Computed values

PbHgO<sub>3</sub> [#155] was studied in GGA-PBE, where its formation energy equals -0.57 eV/atom.

Within MACE-MPA-0 (machine-learned potential), a sheet of BiSb<sub>3</sub>Se<sub>6</sub> is found to have a formation energy of -0.31 eV/atom.

Sn<sub>2</sub>MoSe<sub>6</sub> [#12] was studied in rev-vdW-DF2 (remark: not the ground state; doubtful: it includes the strain energy of another functional's geometry), where its formation energy equals -0.31 eV/atom.

Within r2SCAN+rVV10, NiMnC<sub>2</sub>O<sub>6</sub> [#148] (remark: doubtful: it includes the strain energy of another functional's geometry) is found to have a formation energy of -1.64 eV/atom.

Pd<sub>6</sub>Ge<sub>2</sub>Si [#174] was studied in r²SCAN (remark: doubtful: it includes the strain energy of another functional's geometry), where its formation energy equals -0.57 eV/atom.

ZnSnN2 [R3m] was studied in PET-OMat-S (machine-learned potential), where its formation energy equals 0.08 eV/atom.

TlEu<sub>4</sub>Mg [#69] was studied in PBE+U, where its formation energy equals -0.03 eV/atom.

potassium hexafluorobismuthate [#132] was studied in SevenNet-l3i5 (machine-learned potential), where its formation energy equals -2.25 eV/atom.